Simulation summary

Compound, Symmetry, System, Method, Result
CaMgPO4F, C2/c, -, HSE06, computed widest gap near the Fermi level 7.695 eV; computed gap between filled and empty levels 7.695 eV
RbAgS3, -, "(001) film, about 10 Å thick (on the ordered crystal's own axes), with O for the outermost S", sX-LDA, computed band gap 1.63 eV
VMo4, R-3m, "(0001) surface plane, 17.9-Å-thick slab", vdW-DF3-opt2, work function 4.19 eV
Ca2MgAg3Al4, P-4m2, "neutral Al on the Ag site (5-fold site), 30-site supercell", mBEEF, density of states within about 0.4 eV of the Fermi level 0.437 states/eV per atom
LuAgSn, P-62m, "Au-for-Ag substitution, x_Au = 16.7%", r2SCAN, density of states within about 0.4 eV of the Fermi level 0.158 states/eV per atom
Ru2Al3, I4/mmm, "(101) surface plane, 6.0-Å-thick slab", PBEsol, surface energy 2.73 J/m²
KAg3CdC6N6, P312, "neutral native Cd interstitial, 34-atom host supercell, chemical potentials taken from the elemental phases", PET-OMat-S (machine-learned potential), formation energy 1.10 eV
CoSn2, I4/mcm, "Ga substituting for Co, 1 in 8", r2SCAN, substitution energy 0.66 eV